DFT results

According to r²SCAN+SOC, C substituting for B (C_B) in CaInB₂O₆ (space group No. 148) (1 in 8) has a substitution energy of 0.59 eV.
According to r²SCAN, Zr substituting for Y (Zr_Y) (site 1 of 2) in Y₃Sc₂InN₆ (space group No. 12) (1 in 9) has a substitution energy of -0.39 eV.